Computed values

Compound	System	Functional	Remark	Result
a-SiO2 (4.1 OH/nm²)	reaction hexyne → C6H10(HO)* (in which the surface's Si-O bond parts, with what it took from the surface in brackets; hexyne = 3-hexyne), 1.45 nm² slab cell, gas phase at 10 Pa	transition-state theory on r2SCAN+rVV10	this method missed its lab check on sticking probabilities; one patch of a glass that a learned potential made; the slab has a lower form; with estimated vibrations	log10 of the net rate per site in s⁻¹ at 150 °C, for this reaction in the absence of competing ones -14.9; log10 of the net rate per site in s⁻¹ at 250 °C, for this reaction in the absence of competing ones -12.3; log10 of the net rate per site in s⁻¹ at 350 °C, for this reaction in the absence of competing ones -10.5; log10 of the net rate per site in s⁻¹ at 450 °C, for this reaction in the absence of competing ones -9.3
a-Si3N4 surface bearing 4.3 NH2 groups and 4.3 NH groups per nm²	reaction N-H* + Mo(NtBu)2(NMe2)2 → N-Mo(NtBu)2(NMe2)* + HNMe2 (Mo(NtBu)2(NMe2)2 = bis(tert-butylimido)bis(dimethylamido)molybdenum) at a full inhibitor layer of acetylacetone (enol) (bound by Hacac + NH2* → C5H7O2* + NH3; 3.4 per nm²), less one molecule per cell,, 1.16 nm² slab cell, gas phase at 10 Pa	transition-state theory on r2SCAN+rVV10	not checked against measurements; crowded by its periodic images; from a constrained structure, not a true saddle; its edge-sharing tetrahedra may be unusually reactive; one patch of a glass that a learned potential made; the slab has a lower form; with estimated vibrations	log10 of the net rate per site in s⁻¹ at 150 °C, for this reaction in the absence of competing ones -33.5; log10 of the net rate per site in s⁻¹ at 250 °C, for this reaction in the absence of competing ones -28.1; log10 of the net rate per site in s⁻¹ at 350 °C, for this reaction in the absence of competing ones -24.4
bare ruthenium(0001)	reaction [C5H14NSi]* + Ru(dmpd)2 → dmpd* + [C5H14NSi]Ru(dmpd)* (Ru(dmpd)2 = bis(2,4-dimethylpentadienyl)ruthenium) at a full inhibitor layer of (dimethylamino)trimethylsilane (bound by SiMe3(NMe2) → SiC5H14N* + ½ H2; 1.9 per nm²), 1.57 nm² slab cell, gas phase at 10 Pa	transition-state theory on optB88-vdW//r2SCAN+rVV10	not checked against measurements; from a constrained structure, not a true saddle; the final products' energy is unknown; with estimated vibrations	log10 of the net rate per site in s⁻¹ at 150 °C, for this reaction in the absence of competing ones -33.7; log10 of the net rate per site in s⁻¹ at 250 °C, for this reaction in the absence of competing ones -27.8; log10 of the net rate per site in s⁻¹ at 350 °C, for this reaction in the absence of competing ones -23.7
a-Al2O3 (7.2 OH/nm²)	reaction Mo(MeCp)(CO)2(NO) → Mo(MeCp)(CO)(NO)* + CO (Mo(MeCp)(CO)2(NO) = dicarbonyl(methylcyclopentadienyl)(nitrosyl)molybdenum) at a full inhibitor layer of bis(dimethylamino)dimethylsilane (bound by SiMe2(NMe2)2 + H* → SiC4H12N* + C2H7N; 1.8 per nm²), 1.11 nm² slab cell, gas phase at 10 Pa	transition-state theory on optB88-vdW//r2SCAN+rVV10	not checked against measurements; an unconfirmed saddle; one patch of a glass that a learned potential made; the slab has a lower form; with estimated vibrations	log10 of the net rate per site in s⁻¹ at 150 °C, for this reaction in the absence of competing ones -18.0; log10 of the net rate per site in s⁻¹ at 250 °C, for this reaction in the absence of competing ones -15.0; log10 of the net rate per site in s⁻¹ at 350 °C, for this reaction in the absence of competing ones -13.0